First-principles data

SiGe [P3m1], (11-20) surface, 7.9 Å film, hydrogen-capped; PBE; ionization energy 4.63 eV